Calculations on β-TaNO (P21/c) with WC (remark: doubtful: it includes the strain energy of another functional's geometry) yield an enthalpy of formation of -2.24 eV/atom.